First-principles data

PET-OMAD-S (machine-learned potential) gives orthorhombic Cu₃Ti in Pmmn (ε_[010] = -2%, uniaxial) a lowest optical phonon at the zone centre (negative if imaginary) of 110.3 cm⁻¹. DFT-LDA gives NiSi in P63/mmc a lowest optical phonon at the zone centre (negative if imaginary) of 187.3 cm⁻¹. DFT (PBEsol) gives orthorhombic Ba₄PCl₅ in Immm a lowest optical phonon at the zone centre (negative if imaginary) of 41.98 cm⁻¹, a mean electronic relative permittivity of 3.849 and a long-wavelength refractive index (mean over directions) of 1.962. GAM predicts that orthorhombic IrTi in Cmmm (+1.5% (001) biaxial strain, out-of-plane dimension fixed) has a lowest optical phonon at the zone centre (negative if imaginary) of 88.04 cm⁻¹. HSE12s gives monoclinic Si₂S₃O in C2 (+3% (010) biaxial strain, out-of-plane dimension fixed) a lowest optical phonon at the zone centre (negative if imaginary) of 93.51 cm⁻¹. DFT (PBEsol) predicts that orthorhombic ordered In₀.₈Ga₀.₂Sb in Imm2 has a lowest optical phonon at the zone centre (negative if imaginary) of 35.00 cm⁻¹. r2SCAN meta-GGA predicts that orthorhombic Au₄Nb₃TaLa₂ in C222 (at the lattice parameters of La₂TaNb₃Ir₄) has a lowest optical phonon at the zone centre (negative if imaginary) of -89.69 cm⁻¹. DFT (PBEsol) gives tetragonal WNa₂OCl₅ in I4mm a lowest optical phonon at the zone centre (negative if imaginary) of -71.13 cm⁻¹.